At the r2SCAN level, a complex of a zirconium atom occupying a gallium lattice site and an aluminum atom occupying a gallium lattice site (ZrGa–AlGa) in monoclinic gallia (+1 charge state, on the gallium site with 6 oxygen neighbors between 1.94 and 2.07 Å) (remark: such values missed their lab check, which had only other elements) shows an initial-state Ga 2p binding-energy shift from the perfect crystal (one atom 4.7 Å from the defect's centre) of 0.45 eV.